{"formula": "Ru(0001), with a quarter layer of O in hcp hollows (2×2)", "case": "reaction Hf(NMe2)4 → Hf(NMe2)3* + NMe2* (dissociative adsorption), 1.01 nm² cell", "xc": "transition-state theory on rev-vdW-DF2//r²SCAN+rVV10", "remark": "r2SCAN+rVV10 missed its lab check on barriers; crowded by its periodic images", "log10[k(100 °C)/s⁻¹], starting from the adsorbed state": 10.9, "log10[k(200 °C)/s⁻¹], starting from the adsorbed state": 11.4, "log10[k(300 °C)/s⁻¹], starting from the adsorbed state": 11.7, "log10[k(400 °C)/s⁻¹], starting from the adsorbed state": 11.9}
{"formula": "amorphous SiO2 (4.1 OH/nm²)", "case": "etch step (*O)2SiF(OH) + HF(g) + HF(g) → (*O)2SiF2 + HF(g) + H2O(g) (HF replacing OH, with a second HF as the proton's relay), one Si at the site coordinated before the step to F at 1.59 Å and O at 1.59, 1.61 and 1.63 Å, 1.45 nm² simulation cell", "xc": "transition-state theory on HSE06-D3(BJ)//r²SCAN+rVV10", "remark": "r2SCAN+rVV10 missed its lab check on barriers; one patch of a glass that a learned potential made; one site of one small amorphous model; the products lie above the transition state; the reference surface relaxed to a lower form; the surface is metastable, as it has a lower form", "log10 of the kinetic constant in s⁻¹ for the adsorbed molecule passing over the barrier at 25 °C": 1.2, "log10 of the kinetic constant in s⁻¹ for the adsorbed molecule passing over the barrier at 250 °C": 5.7, "log10 of the kinetic constant in s⁻¹ for the adsorbed molecule passing over the barrier at 600 °C": 8.0}
{"formula": "otherwise Cl-terminated Si(001)-(2×1)", "case": "reaction SiH2Br2(g) → SiH2Br* + Br* (dissociative adsorption) at the two atoms of one dimer (bare Si and bare Si), 2.36 nm² surface cell", "xc": "transition-state theory on HSE06-D3(BJ)//r²SCAN+rVV10 with a ωB97M-V cluster correction", "remark": "r2SCAN+rVV10 missed its lab check on barriers", "base-10 log of the elementary-step rate constant, in s⁻¹, from the adsorbed initial state at 1000 °C": 11.3}
{"formula": "Ir(111) with 1.0 O/nm² on the terrace", "case": "etch step *IrO + *O → IrO2(g) (the Ir is an adatom, and takes O from the terrace), surface unit cell of 1.02 nm²", "xc": "transition-state theory on RPBE//r²SCAN+rVV10", "remark": "not checked against measurements; a higher saddle may lie on the way; the products lie above the transition state", "log10 k for crossing the barrier at 25 °C (k in s⁻¹)": -2.6, "log10 k for crossing the barrier at 250 °C (k in s⁻¹)": 4.1, "log10 k for crossing the barrier at 600 °C (k in s⁻¹)": 7.6}
{"formula": "hydrogen-covered AlN(000-1)", "case": "reaction Mg(C5H5)2(g) + H* → MgC5H5* + C5H6(g) (exchange with a surface group; the molecule's C atom bonds to the surface group's H atom, and the rest of the molecule stays on the surface) at a surface N atom, H on 3 of every 4 surface atoms, 1.00 nm² slab cell", "xc": "transition-state theory on rev-vdW-DF2//r²SCAN+rVV10", "remark": "not checked against measurements; crowded by its periodic images", "log k (base 10, s⁻¹) relative to an intermediate as the starting state, T = 1100 °C": 7.8, "log k (base 10, s⁻¹) relative to an intermediate as the starting state, T = 1350 °C": 8.5, "log k (base 10, s⁻¹) relative to an intermediate as the starting state, T = 1600 °C": 9.1}
{"formula": "clean Ge(001)-(2×1) apart from the reaction site", "case": "reaction Cl* + H* → HCl(g) (recombinative desorption) at neighbouring atoms of two dimers in one row (Ge-Cl and Ge-H), surface cell area 2.56 nm²", "xc": "transition-state theory on r²SCAN+rVV10", "remark": "this method missed its lab check on barriers; the products lie above the transition state", "log10 k (k in s⁻¹) at 300 °C": 1.1, "log10 k (k in s⁻¹) at 400 °C": 2.8, "log10 k (k in s⁻¹) at 500 °C": 4.1}
{"formula": "H-covered Si(001)-2×1, with one Sn atom in the nearest like top site that isn't bonded to the site", "case": "reaction H* + H* → H2(g) (recombinative desorption) at neighbouring atoms of two dimers in one row (Si-H and Si-H), 2.36 nm² cell", "xc": "transition-state theory on r²SCAN+rVV10", "remark": "this method missed its lab check on barriers", "log10 k (k in s⁻¹) at 400 °C": -3.0, "log10 k (k in s⁻¹) at 600 °C": 1.0, "log10 k (k in s⁻¹) at 800 °C": 3.4, "log10 k (k in s⁻¹) at 1000 °C": 5.2}
{"formula": "dimerized Si0.5Ge0.5(100) with OH at the Si end and H at the Ge end of each dimer, on alternating sides of the row", "case": "etch step (*Ge)(*GeH)(*Si)Si(OH) + H2O(g) + H2O(g) → (*GeH)(*Si)Si(OH)2 + *GeH + H2O(g) (H2O breaking the Si-Ge back bond, with a second H2O as the proton's relay), central Si, starting bonds to O/Si/Ge/Ge = 1.66/2.36/2.39/2.47 Å, dissociation of the 2.39 Å bond, 1.22 nm² per cell", "xc": "transition-state theory on HSE06-D3(BJ)//r²SCAN+rVV10 with a ωB97M-V cluster correction", "remark": "r2SCAN+rVV10 missed its lab check on barriers; a higher saddle may lie on the way; a lower path may exist; one random arrangement of the alloy", "log base 10 of the per-second reaction rate constant of the adsorbed species at 25 °C": -18.7, "log base 10 of the per-second reaction rate constant of the adsorbed species at 250 °C": -6.0, "log base 10 of the per-second reaction rate constant of the adsorbed species at 600 °C": 0.7}
{"formula": "amorphous form of AlF3", "case": "ligand transfer F* + AlCl(CH3)2 → CH3* + AlFCl(CH3), which hands CH3 to a top Al atom (originally bonded to 5 F), surface unit cell of 1.39 nm²", "xc": "transition-state theory on rev-vdW-DF2//r²SCAN+rVV10", "remark": "r2SCAN+rVV10 missed its lab check on barriers; a higher saddle may lie on the way; one site of one small amorphous model; the barrier may be largely the molecule's release from another site; the products lie above the transition state", "log10 of the kinetic constant in s⁻¹ for the adsorbed molecule passing over the barrier at 150 °C": -2.0, "log10 of the kinetic constant in s⁻¹ for the adsorbed molecule passing over the barrier at 250 °C": 0.8, "log10 of the kinetic constant in s⁻¹ for the adsorbed molecule passing over the barrier at 350 °C": 2.7}
{"formula": "β-Si3N4(0001) surface with 6.0 NH2/nm² and 6.0 NH/nm²", "case": "reaction N-H* + N-SiH(NMe2)2* → (N)2SiH(NMe2)* + HNMe2 (later ligand exchange; following N-H* + SiH(NMe2)3 → N-SiH(NMe2)2* + HNMe2; the grafted Si is bonded to one NH of the surface), surface cell area 1.50 nm²", "xc": "transition-state theory on ωB97M-V//r²SCAN+rVV10 with a CCSD(T) cluster correction", "remark": "r2SCAN+rVV10 missed its lab check on barriers; a lower path may exist; may be largely strain", "log10 k (k in s⁻¹) at 100 °C": -21.2, "log10 k (k in s⁻¹) at 200 °C": -14.2, "log10 k (k in s⁻¹) at 300 °C": -9.6, "log10 k (k in s⁻¹) at 400 °C": -6.4}
{"formula": "H-covered GaN(0001), with one Al atom in the nearest like top site that isn't bonded to the site", "case": "reaction H* + H* → H2(g) (recombinative desorption) at two neighbouring top atoms (Ga-H and Ga-H), H on 3 of every 4 surface atoms, 1.05 nm² slab cell", "xc": "transition-state theory on rev-vdW-DF2//r²SCAN+rVV10", "remark": "r2SCAN+rVV10 missed its lab check on barriers", "log10 k (k in s⁻¹) at 700 °C": 2.2, "log10 k (k in s⁻¹) at 900 °C": 4.4, "log10 k (k in s⁻¹) at 1100 °C": 5.9}
{"formula": "amorphous InGaZnO4 with a surface OH concentration of 6.9 per nm²", "case": "reaction O-H* + AlMe3 → O-AlMe2* + CH4 (first ligand exchange), surface cell area 1.16 nm²", "xc": "transition-state theory on RPBE//r²SCAN+rVV10", "remark": "r2SCAN+rVV10 missed its lab check on barriers; one patch of a glass that a learned potential made", "log10[k(100 °C)/s⁻¹], starting from the adsorbed state": 7.2, "log10[k(200 °C)/s⁻¹], starting from the adsorbed state": 8.3, "log10[k(300 °C)/s⁻¹], starting from the adsorbed state": 9.1, "log10[k(400 °C)/s⁻¹], starting from the adsorbed state": 9.6}
{"formula": "2×1 reconstruction of the clean Si(001) surface", "case": "reaction SiH4(g) → SiH3* + H* (dissociative adsorption; SiH3 goes to the Si atom and H to the Ga atom) at the two atoms of one dimer (bare Si and bare Ga), surface cell area 2.36 nm²", "xc": "transition-state theory on HSE06-D3(BJ)//r²SCAN+rVV10", "remark": "r2SCAN+rVV10 missed its lab check on barriers; a lower path may exist", "log10[k(800 °C)/s⁻¹], starting from the adsorbed state": 8.9, "log10[k(1000 °C)/s⁻¹], starting from the adsorbed state": 9.5}
{"formula": "hydrogen-covered Si(001)-(2×1) surface, apart from the reaction site, with one carbon atom in the nearest equivalent top-layer site that has no bond to the reaction site", "case": "reaction Ge2H6(g) → GeH3* + GeH3* (dissociative adsorption) at the two atoms of one dimer (bare Si and bare Si), surface cell area 2.36 nm²", "xc": "transition-state theory on rev-vdW-DF2//r²SCAN+rVV10", "remark": "r2SCAN+rVV10 missed its lab check on barriers; a lower path may exist", "log10[k(800 °C)/s⁻¹], starting from the adsorbed state": 10.9, "log10[k(1000 °C)/s⁻¹], starting from the adsorbed state": 11.2}
{"formula": "hydroxylated β-Ga2O3(010), with 5.8 terminal OH and 5.8 bridging OH per nm²", "case": "reaction O-H* + O-GaMe2* → (O)2GaMe* + CH4 (later ligand exchange; following O-H* + GaMe3 → O-GaMe2* + CH4; the grafted Ga is bonded to one O and one OH of the surface), 1.37 nm² cell", "xc": "transition-state theory on rev-vdW-DF2//r²SCAN+rVV10", "remark": "r2SCAN+rVV10 missed its lab check on barriers", "log10 k (k in s⁻¹) at 100 °C": 4.8, "log10 k (k in s⁻¹) at 200 °C": 6.7, "log10 k (k in s⁻¹) at 300 °C": 7.9, "log10 k (k in s⁻¹) at 400 °C": 8.8}
{"formula": "clean 2×1 Si(001) with all top-layer sites occupied by antimony", "case": "reaction Sn (adatom) + Sb (top layer) → Sn (top layer) + Sb (adatom) (an adatom's exchange into the top layer), surface cell area 2.36 nm²", "xc": "transition-state theory on rev-vdW-DF2//r²SCAN+rVV10", "remark": "not checked against measurements; a spin crossing wasn't calculated; the path was followed in a higher electronic state", "log10 k (k in s⁻¹) at 400 °C": 5.1, "log10 k (k in s⁻¹) at 600 °C": 6.8, "log10 k (k in s⁻¹) at 800 °C": 7.9, "log10 k (k in s⁻¹) at 1000 °C": 8.6}
{"formula": "clean Si(001)-2×1", "case": "reaction SiH3CH3(g) → SiH2CH3* + H* (dissociative adsorption; SiH2CH3 goes to the As atom and H to the Si atom) at the two atoms of one dimer (bare Si and bare As), 2.36 nm² cell", "xc": "transition-state theory on HSE06-D3(BJ)//r²SCAN+rVV10", "remark": "r2SCAN+rVV10 missed its lab check on barriers; its electronic state is in doubt", "log10[k(800 °C)/s⁻¹], starting from the adsorbed state": 8.7, "log10[k(1000 °C)/s⁻¹], starting from the adsorbed state": 9.2}
{"formula": "fluorinated (10-10) facet of wurtzite-phase ZnO carrying 11.9 F per square nanometre", "case": "ligand transfer F* + AlCl(CH3)2 → Cl* + AlF(CH3)2, which hands Cl to a top Zn atom (originally bonded to 4 F and 1 O; already with 1 Cl in place of as many F), surface unit cell of 1.34 nm²", "xc": "transition-state theory on HSE06-D3(BJ)//r²SCAN+rVV10", "remark": "r2SCAN+rVV10 missed its lab check on barriers; a higher saddle may lie on the way; a lower path may exist; the products lie above the transition state; the surface is metastable, as it has a lower form", "log10 of the kinetic constant in s⁻¹ for the adsorbed molecule passing over the barrier at 150 °C": 10.7, "log10 of the kinetic constant in s⁻¹ for the adsorbed molecule passing over the barrier at 250 °C": 11.0, "log10 of the kinetic constant in s⁻¹ for the adsorbed molecule passing over the barrier at 350 °C": 11.3}
{"formula": "bare hexagonal La2O3(0001)", "case": "reaction HfCl4 → HfCl3* + Cl* (dissociative adsorption), surface cell area 1.20 nm²", "xc": "transition-state theory on ωB97M-V//r²SCAN+rVV10", "remark": "r2SCAN+rVV10 missed its lab check on barriers; a lower path may exist; the saddle may be that of another motion", "log10[k(100 °C)/s⁻¹], starting from the adsorbed state": 1.4, "log10[k(200 °C)/s⁻¹], starting from the adsorbed state": 3.7, "log10[k(300 °C)/s⁻¹], starting from the adsorbed state": 5.2, "log10[k(400 °C)/s⁻¹], starting from the adsorbed state": 6.3}
{"formula": "Mo(110) with 5.4 Cl/nm² on the terrace", "case": "etch step *MoCl2 + *Cl → MoCl3(g) (the Mo is an adatom, and takes Cl from the terrace), surface unit cell of 1.12 nm²", "xc": "transition-state theory on RPBE//r²SCAN+rVV10", "remark": "not checked against measurements; a structure isn't fully relaxed; the products lie above the transition state", "log10 k for crossing the barrier at 25 °C (k in s⁻¹)": 1.1, "log10 k for crossing the barrier at 250 °C (k in s⁻¹)": 6.3, "log10 k for crossing the barrier at 600 °C (k in s⁻¹)": 9.0}
{"formula": "bare TiN(100)", "case": "reaction HfCl3* → HfCl2* + Cl* (further dissociation; following HfCl4 → HfCl3* + Cl*; the grafted Hf is bonded to one N of the surface), 1.16 nm² cell", "xc": "transition-state theory on rev-vdW-DF2//r²SCAN+rVV10", "remark": "not checked against measurements; a lower path may exist; its electronic state is in doubt", "log10 k (k in s⁻¹) at 100 °C": -2.5, "log10 k (k in s⁻¹) at 200 °C": 0.6, "log10 k (k in s⁻¹) at 300 °C": 2.7, "log10 k (k in s⁻¹) at 400 °C": 4.1}
{"formula": "hydroxylated m-ZrO2(001), OH_br density = 7.5 nm⁻² (br = bridging)", "case": "reaction O-H* + Ti(OiPr)4 → O-Ti(OiPr)3* + iPrOH (first ligand exchange), surface cell area 1.07 nm²", "xc": "transition-state theory on rev-vdW-DF2//r²SCAN+rVV10", "remark": "r2SCAN+rVV10 missed its lab check on barriers; crowded by its periodic images; the products lie above the transition state", "log10[k(100 °C)/s⁻¹], starting from the adsorbed state": 11.5, "log10[k(200 °C)/s⁻¹], starting from the adsorbed state": 11.7, "log10[k(300 °C)/s⁻¹], starting from the adsorbed state": 11.8, "log10[k(400 °C)/s⁻¹], starting from the adsorbed state": 11.9}
{"formula": "otherwise adsorbate-free GaN(10-10) surface", "case": "reaction In(CH3)2* → InCH3* + CH3* (decomposition of an adsorbed fragment; the group's CH3 moves to a surface Ga atom that is three or more bonds from its site, and its In atom bonds to a surface N atom that is two bonds from its site) at two bonded surface atoms (Ga-H and N-In(CH3)2), surface cell area 1.32 nm²", "xc": "transition-state theory on rev-vdW-DF2//r²SCAN+rVV10", "remark": "r2SCAN+rVV10 missed its lab check on barriers; the surface rearranged as it relaxed", "log10 k (k in s⁻¹) at 700 °C": 11.4, "log10 k (k in s⁻¹) at 900 °C": 11.5, "log10 k (k in s⁻¹) at 1100 °C": 11.6}
{"formula": "hydroxylated α-Al2O3(0001) with 15.3 bridging OH/nm²", "case": "reaction O-SiMe2(NMe2)* + H2O → O-SiMe2(OH)* + HNMe2 (co-reactant's ligand exchange; following O-H* + SiMe2(NMe2)2 → O-SiMe2(NMe2)* + HNMe2; the grafted Si is bonded to one O of the surface), surface cell area 1.37 nm²", "xc": "transition-state theory on HSE06-D3(BJ)//r²SCAN+rVV10", "remark": "r2SCAN+rVV10 missed its lab check on barriers", "log10[k(300 °C)/s⁻¹], starting from the adsorbed state": -3.8, "log10[k(400 °C)/s⁻¹], starting from the adsorbed state": -1.5}